{"formula": "tetragonal CdAs2", "sg": "I4122", "xc": "GW (G0W0 from r²SCAN)", "computed minimum direct band gap [eV]": 1.41, "Z_VBM": 0.77, "Z(CBM)": 0.79, "bandgap calculated with spin–orbit coupling (SOC) [eV]": 0.82, "computed minimum direct band gap with spin-orbit coupling [eV]": 1.41, "measured": "band gap 1.0 eV (298 K)"}
{"formula": "C8H16CuF6N4O4", "sg": "C2/c", "xc": "r²SCAN+rVV10", "net magnetic moment μ [μB per atom]": 0.00}
{"formula": "orthorhombic YbTm2S4", "sg": "Pnma", "xc": "DFT (r2SCAN)", "mean Bader charge on thulium atoms [e]": 1.96, "mean Bader charge on ytterbium atoms [e]": 1.61, "mean Bader charge on sulfur atoms [e]": -1.38}
{"formula": "hexagonal V3Nb2Si", "sg": "P63/mmc", "xc": "DFT (r2SCAN)", "Nb 4d partial density of states at the Fermi level per eV per Nb atom": 0.65, "V 3d partial density of states at the Fermi level per eV per V atom": 0.93, "Si 3p partial density of states at the Fermi level per eV per Si atom": 0.20}
{"formula": "triclinic Zr2Te4O11Br2", "sg": "P-1", "xc": "r²SCAN+rVV10", "dNN(Te–O) [angstrom]": 1.83, "dNN(Zr–O) [angstrom]": 2.01, "dNN(Te–Br) [angstrom]": 3.00}
{"formula": "monoclinic Ba2AmB2O6", "sg": "C2/m", "xc": "DFT (r2SCAN)", "B 2p electron count per atom (filled states)": 1.1, "occupied B 2p band center relative to the Fermi level [eV]": -7.82, "O 2p electron count per atom (filled states)": 5.0, "occupied O 2p band center relative to the Fermi level [eV]": -6.18}
{"formula": "Sr2MnPt3Ge4", "sg": "P-4m2", "xc": "DFT (r2SCAN)", "Sr 4d partial density of states at the Fermi level per eV per Sr atom": 0.31, "Mn 3d partial density of states at the Fermi level per eV per Mn atom": 0.42, "Pt 5d partial density of states at the Fermi level per eV per Pt atom": 0.28, "Ge 4s partial density of states at the Fermi level per eV per Ge atom": 0.043, "Ge 4p partial density of states at the Fermi level per eV per Ge atom": 0.39}
{"formula": "monoclinic Al2Ga2Sr3", "sg": "C2/m", "xc": "DFT (r2SCAN)", "Ga 4s electron count per atom (filled states)": 1.4, "occupied Ga 4s band center relative to the Fermi level [eV]": -5.77, "Ga 4p electron count per atom (filled states)": 2.7, "occupied Ga 4p band center relative to the Fermi level [eV]": -1.30, "Al 3p electron count per atom (filled states)": 2.7, "occupied Al 3p band center relative to the Fermi level [eV]": -1.95}
{"formula": "CaIrZnGa", "sg": "Amm2", "xc": "DFT (r2SCAN)", "computed bandgap [eV]": 0.00}
{"formula": "EuPd2(SO4)4", "sg": "C2/m", "xc": "DFT (r2SCAN)", "mean Bader charge on europium atoms [e]": 2.27, "mean Bader charge on palladium atoms [e]": 1.17, "mean Bader charge on sulfur atoms [e]": 4.08, "mean Bader charge on oxygen atoms [e]": -1.31}
{"formula": "tetragonal V2PaBiO8", "sg": "I-4m2", "xc": "DFT (r2SCAN)", "dNN(V–O) [angstrom]": 1.71, "dNN(Pa–O) [angstrom]": 2.20, "dNN(Bi–O) [angstrom]": 2.35}
{"formula": "Ca3Fe2Ge3O12", "sg": "Ia-3d", "xc": "r²SCAN+U", "mean atoms-in-molecules (AIM) basin volume for Ca [Å^3]": 11.2, "mean atoms-in-molecules (AIM) basin volume for Fe [Å^3]": 7.5, "mean atoms-in-molecules (AIM) basin volume for Ge [Å^3]": 7.9, "mean atoms-in-molecules (AIM) basin volume for O [Å^3]": 13.5}
{"formula": "monoclinic HAsTeO5", "sg": "P21/c", "xc": "r²SCAN+rVV10", "Te 5s electron count per atom (filled states)": 1.5, "DOS-weighted average of E − E_VBM over occupied Te 5s states [eV]": -7.97, "Te 5p electron count per atom (filled states)": 1.8, "DOS-weighted average of E − E_VBM over occupied Te 5p states [eV]": -4.31, "O 2p electron count per atom (filled states)": 5.0, "DOS-weighted average of E − E_VBM over occupied O 2p states [eV]": -2.78}
{"formula": "BiMnTeO6", "sg": "P21/c", "xc": "r²SCAN+U", "B/G ratio": 2.02, "longitudinal wave velocity [km/s]": 5.23, "transverse sound velocity [km/s]": 2.86, "average sound speed v_avg [km/s]": 3.18, "Debye temperature θD [K]": 402, "theoretical minimum κL [W/mK]": 1.1}
{"formula": "orthorhombic W3Ta", "sg": "Immm", "xc": "DFT (r2SCAN)", "elastic tensor component C11 [GPa]": 499, "elastic tensor component C12 [GPa]": 186, "elastic tensor component C13 [GPa]": 185, "elastic tensor component C22 [GPa]": 462, "elastic tensor component C23 [GPa]": 225, "elastic tensor component C33 [GPa]": 458}
{"formula": "skutterudite IrP3", "xc": "DFT (r2SCAN)", "shear modulus of elasticity [GPa]": 128, "modulus of elasticity [GPa]": 311, "Poisson's ratio (μ)": 0.22, "theoretical density [g/cm^3]": 7.28, "B [GPa]": 183, "universal elastic anisotropy index": 0.00, "measured": "density 7.36 g/cm³ (skutterudite)"}